Simulation summary

rVV10 run on Sn4NbS8Se2 in P-3m1, no. 164, Cl substituting for Se, sublattice concentration 1/6 (remark: doubtful: the cells may differ in a second way, such as a distortion that only some of them made, so their differences needn't come from the stated change) finished: energy of substitution = -1.07 eV
r2SCAN meta-GGA run on Bi2Te3-type In2Te3 in R-3m, no. 166, Se substituting for In, sublattice concentration 1/14 (remark: doubtful: it includes the strain energy of another functional's geometry) finished: energy of substitution = 1.30 eV
PET-OMAD-S (machine-learned potential) run on 1T-SiTe2 in P-3m1, no. 164, Na substituting for Si, sublattice concentration 1/9 (remark: doubtful: it includes the strain energy of another functional's geometry) finished: energy of substitution = 0.49 eV
DFT (PBEsol) run on calcium titanate-type Al2MgO4, Ni substituting for Al, sublattice concentration 1/20 finished: energy of substitution = 5.92 eV
DFT (PBEsol) run on Pd2BaP in I4_1/amd, no. 141, Au substituting for Pd, sublattice concentration 1/16 finished: energy of substitution = 0.06 eV
DFT (PBEsol) run on beta-GaAgO2, Ge substituting for Ga, sublattice concentration 1/8 (remark: doubtful) finished: energy of substitution = 0.40 eV
PBEsol+D3(BJ) run on InLiRb2F6 in Fm-3m, no. 225, Sr substituting for Rb, sublattice concentration 1/8 (remark: doubtful: it includes the strain energy of another functional's geometry) finished: energy of substitution = -0.61 eV
r2SCAN meta-GGA run on PdK5O2I in P4/mmm, no. 123, Ca substituting for K (14-fold site), sublattice concentration 1/20 finished: energy of substitution = -0.51 eV
r2SCAN+rVV10 run on Mo2V2STe7 in P3m1, Cr substituting for V (6-fold site), 1 in 6 (remark: doubtful: it includes the strain energy of another functional's geometry) finished: energy of substitution = 0.79 eV
r2SCAN meta-GGA run on As2Se3, S substituting for Se (3-fold site) in a sheet, sublattice concentration 1/27 finished: energy of substitution = 0.09 eV
r2SCAN meta-GGA run on ordered VW0.5Mo0.5Si4 in P2/m, no. 10, Ga substituting for Si (next to 1 Mo, 5 Si, 2 V and 2 W), sublattice concentration 1/16 finished: energy of substitution = 0.85 eV
DFT (PBEsol) run on ScYO3 in R3, no. 146, Ti substituting for Sc (site 2 of 2), sublattice concentration 1/8 finished: energy of substitution = 2.15 eV
HSE06 hybrid DFT run on BiIn2LaSe4 in P2/m, no. 10, As substituting for Se (next to 2 Bi, 3 In and 1 La), sublattice concentration 1/16 (remark: doubtful: it includes the strain energy of another functional's geometry) finished: energy of substitution = 1.41 eV
r2SCAN+SOC run on InPdZr6 in Pm-3, no. 200, Pb substituting for In, sublattice concentration 1/4 finished: energy of substitution = 0.06 eV
PET-OMat-S (machine-learned potential) run on C15 Cr2Ta, Bi substituting for Ta, sublattice concentration 1/8 finished: energy of substitution = 2.51 eV
HSE06 hybrid DFT run on Ca2AlTaO6 in P21/c, N substituting for O (site 1 of 3), 1 in 24 finished: energy of substitution = 5.58 eV